How well do first-principles methods describe Cs2NiMnF6 (R-3m)?

Net moment
- calculated, r²SCAN: 0.5 μB/atom
- measured: 0.24 μB (saturation moment per atom, 12R)